## Cd2ZnSeTe2 (P3m1)
DFT (r2SCAN) results
min. optical phonon freq. at Γ (imag. as negative): 29.89 cm^-1

## Cd3Zn3TeS2Se3 (P31m, trigonal)
DFT-PBE results
min. optical phonon freq. at Γ (imag. as negative): 42.95 cm^-1

## Ba2SrSn3O9 (P4/mmm, tetragonal)
SevenNet-0 (machine-learned potential) results
min. optical phonon freq. at Γ (imag. as negative): 28.99 cm^-1

## nitratine (NaNO3) (R-3c)
DFT-PBE results
min. optical phonon freq. at Γ (imag. as negative): 58.30 cm^-1

## SnSi7 (P-43m), +0.5% uniaxial strain along [110]
DFT (r2SCAN) results
min. optical phonon freq. at Γ (imag. as negative): 106.6 cm^-1

## CrB-type CaSi, under an applied pressure of 2 GPa
DFT-PBEsol results
min. optical phonon freq. at Γ (imag. as negative): 157.6 cm^-1

## CaSrSn2O6 (P4/mmm, tetragonal)
MACE-MPA-0 (machine-learned potential) results
min. optical phonon freq. at Γ (imag. as negative): -198.1 cm^-1

## La2PdZn (P4/mmm, tetragonal)
PET-OMat-S (machine-learned potential) results
min. optical phonon freq. at Γ (imag. as negative): 52.30 cm^-1